DFT results

Calculations on the Fe-Co-Ir compound FeCo2Ir (No. 123) with r2SCAN yield a Fe 3d orbital occupancy per atom of 6.6, an occupied Fe 3d band center relative to the Fermi level of -3.21 eV, a Co 3d orbital occupancy per atom of 7.7, an occupied Co 3d band center relative to the Fermi level of -2.77 eV, an Ir 5d orbital occupancy per atom of 8.2 and an occupied Ir 5d band center relative to the Fermi level of -3.26 eV.
With r2SCAN, we obtain for Y3CuAl3Ge2 (P-62m) an Y 4d orbital occupancy per atom of 2.2, an occupied Y 4d band center relative to the Fermi level of -2.54 eV, a Cu 3d orbital occupancy per atom of 9.7, an occupied Cu 3d band center relative to the Fermi level of -3.87 eV, an Al 3p orbital occupancy per atom of 2.2 and an occupied Al 3p band center relative to the Fermi level of -3.40 eV.
With r2SCAN, we obtain for barium platinum silicide (BaPtSi2) (No. 63) a Ba 5p orbital occupancy per atom of 6.0, an occupied Ba 5p band center relative to the Fermi level of -12.97 eV, a Pt 5d orbital occupancy per atom of 9.0, an occupied Pt 5d band center relative to the Fermi level of -3.96 eV, a Si 3p orbital occupancy per atom of 3.1 and an occupied Si 3p band center relative to the Fermi level of -2.99 eV.
With r2SCAN, we obtain for Pt7InGe2Bi2 (No. 139) a Pt 5d orbital occupancy per atom of 9.0, an occupied Pt 5d band center relative to the Fermi level of -3.15 eV, an In 5s orbital occupancy per atom of 1.1, an occupied In 5s band center relative to the Fermi level of -6.60 eV, an In 5p orbital occupancy per atom of 2.1 and an occupied In 5p band center relative to the Fermi level of -4.40 eV.